DFT results

Cl₂Cs₂F₃Zn (Cmmm) was studied in DFT-LDA (remark: doubtful: the cell and its end members may not have kept one structure), where its mixing energy relative to Cs₂ZnF₅ and Cs₂ZnCl₅ in the P4/mmm structure equals -66.88 meV per atom.